First-principles data

Compound; Symmetry; Theory; Absorption of a small sphere in water (400 to 700 nm) [μm²/μm³]; Absorption of a small sphere in water (700 to 1350 nm) [μm²/μm³]
VCoIrZn; F-43m; r2SCAN; 8.1; 3.0
In; I41/acd; r2SCAN; 4.9; 1.1
Ga2 Ir2 Sr1; #70; r2SCAN; 15; 6.5
LaPdScS3; P21/m; r2SCAN; 7.4; 2.6
Cu4 Er3 Ge4; #71; r2SCAN; 11; 5.2
Cu1 Pt3 Sr2; #166; r2SCAN; 19; 5.6
Y2RuIn8; P4/mmm; r2SCAN; 13; 4.0
Mn3 Rh4 Sc1; #229; r2SCAN; 16; 5.6
Mg6 Pd5 Rh1; #65; r2SCAN; 26; 5.1
Al3 Sr2 Zn1; #8; r2SCAN; 12; 4.6
CaZnGe2; P21/m; r2SCAN; 14; 5.6
TbNi4P2; P42/mnm; r2SCAN; 21; 6.4
Ca3 Ga7 Pt4; #12; r2SCAN; 20; 4.0
NbO2 (niobium dioxide); #5; r2SCAN; 11; 12
LiPtBe4; F-43m; r2SCAN; 19; 11
Cu1 La1 Ni1 Zn2; #44; r2SCAN; 19; 3.9
Co1 Si2 Zr6; #189; r2SCAN; 15; 4.9
C14H16AuS6; #2; r2SCAN+rVV10; 0.83; 4.0
Hf1 Pd1 Pt1 Rh1; #47; r2SCAN; 7.3; 4.8
Cr1 Ru1 Ta1 V1; #216; r2SCAN; 9.1; 2.1
Cu1 Te2 Zn1; #160; r2SCAN+rVV10; 5.5; 31
Pt2 Y1; #227; r2SCAN; 11; 5.1
Pd2 Pt1 Sb1; #216; r2SCAN; 25; 5.4
MgAu2; Cmcm; r2SCAN; 33; 2.4
Cu1 Sc1 Se4 Zr1; #74; r2SCAN; 16; 1.7
La2CoPtC; P4/mmm; r2SCAN; 18; 6.4
As1 La2 P1 Pd2; #187; r2SCAN; 13; 1.7
Al9 Ba1 Pd1; #194; r2SCAN; 8.4; 2.9
Rh3Ge; I4/mcm; r2SCAN; 11; 3.2
In1 Mg3; #139; r2SCAN; 5.9; 1.6
In5 La1 Pt2; #71; r2SCAN; 14; 4.1
Ag1 Ca2 N1 Zn1; #11; r2SCAN; 31; 6.8